Computed values

Calculations on a bilayer of α-In2Se3-type Al2Te3 (fourfold side up) on α-In2Se3-type Al2Te3 (fourfold side down) midway between AbBcA BaCcB and AbBcA CbAaC stacking (sites lettered from the bottom, anions in capitals) with HSE06-D3(BJ) on r2SCAN+rVV10 geometries (remark: not checked against measurements; sensitive to the layer spacing, which this method didn't relax) yield a ΔE vs. AbBcA BaCcB stacking of 35.24 meV per unit cell.